formula; space group; system; theory; result
ZnCd₄Te₅; Imm2; -; r²SCAN; "cell length a 4.564 angstrom; b 22.89 angstrom; cell length c 6.473 angstrom; mass per unit volume 5.663 g/cc; mean NN distance 2.763 angstrom"
Zn₃Hg₂Cd₂Te₇; R3m; -; HSE; "cell length a 4.514 angstrom; cell length c 77.58 angstrom; mass per unit volume 6.241 g/cc; mean NN distance 2.733 angstrom"
NaCaP; F-43m; -; r²SCAN; "cell length a 6.759 angstrom; mass per unit volume 2.023 g/cc; mean NN distance 2.927 angstrom; mean P–neighbor distance (8 nearest neighbors) 2.927 angstrom"
W4S5Se3; P3m1; at 1.5 GPa; r2SCAN+D3(BJ); "cell length a 3.201 angstrom; cell length c 24.80 angstrom; mass per unit volume 8.547 g/cc; mean NN distance 2.442 angstrom; minimum distance from Se to its nearest neighbors 2.508 angstrom; longest Se–neighbour distance in the first coordination sphere 2.514 angstrom"